Simulation summary

[PBEsol+SOC] WAlGe [I4mm]: formation energy = -0.07 eV/atom
[r2SCAN] HfZr3Co4Pd4In4 [P-43m], on the lattice of HfZr3Co4Ni4In4: mean distance to the nearest neighbour = 2.716 Å, mean distance from the Pd site to its 8 nearest neighbours = 2.724 Å
[r²SCAN+SOC] MoP2 [C2/m], +2.4% strain along the [001] axis, no transverse cell relaxation: density of states within about 0.2 eV of the Fermi level = 0.208 states/eV per atom, energy relative to the unstrained cell = 9.567 meV/atom, uniaxial stress, positive in tension = 8.713 GPa
[r2SCAN] Ga2La [P6/mmm]: lowest optical phonon at the zone centre (negative if imaginary) = 59.52 cm⁻¹
[DSH] GaCl3 [P-1], at a pressure of 8 GPa: calculated smallest direct gap = 5.899 eV, median energy of the optical transitions = 11.95 eV
[r²SCAN+rVV10] IrSn4 [P3121]: density of states within about 0.4 eV of the Fermi level = 0.234 states/eV per atom
[PET-MAD-S 1.6 (machine-learned potential)] AgHg2InSe4 [P1]: formation energy = -0.38 eV/atom
[HSE06] FePt3Cd2 [P4/mmm]: elastic constant C13 = 137.9 GPa, elastic constant C33 = 228.9 GPa, elastic constant C44 = 65.20 GPa, largest spin moment on one atom = 3.687 μB, Poisson's ratio (Hill average) = 0.346, longitudinal speed of sound in a polycrystal = 4.006 km/s
[HSE06+D3] C4Cl3CoO4Pb [R3]: density = 2.899 g/cm³, mean distance to the nearest neighbour = 1.585 Å, lattice constant a = 10.10 Å, lattice constant c = 9.420 Å, mean distance from the Pb site to its 4 nearest neighbours = 2.471 Å
[r2SCAN] Au3AgNi8 [P-6m2]: density of states within about 0.4 eV of the Fermi level = 1.169 states/eV per atom, spin polarisation near the Fermi level = -70.38 %, largest spin moment on one atom = 0.762 μB
[PET-OMat-S (machine-learned potential)] AlRu7 [Fm-3m]: formation energy = 0.04 eV/atom
[WC] CdMoF6 [R-3], -0.8% biaxial strain in the (0001) plane: largest spin moment on one atom = 1.544 μB, energy relative to the unstrained cell = 0.141 meV/atom, mean in-plane stress, positive in tension = -0.191 GPa
[mBEEF] NiGe3S4 [Pmmm] (remark: doubtful: it includes the strain energy of another functional's geometry): formation energy = -0.10 eV/atom
[PBEsol] ZnAc2O4 [I4/mmm], +1% biaxial strain in the (001) plane, other dimensions held: mean electron effective mass = 0.49 m_e
[PET-MAD-S 1.6 (machine-learned potential)] Ir2ZrSiGe [I4mm], -4.5% [001] uniaxial strain: volume = 15.8 Å³/atom
[HSE03] SnCo2Ni5 [I4/mmm]: net magnetic moment = 0.89 μB/atom